Computed values

Q: What does DFT (PBE) give for a (010) slab of Ge$_{2}$BiSbTe$_{5}$ [Cm] (6.2 Å thick film)?
A: The surface energy is 0.08 J/m2.